{"formula": "(001) TiWRe surface", "sg": "P4mm, no. 99", "xc": "r²SCAN", "surface formation energy [J/m2]": 3.23}
{"formula": "(01-18) ZnAlSbTe surface", "sg": "R3m, no. 160", "xc": "r²SCAN+rVV10", "surface formation energy [J/m2]": 0.61}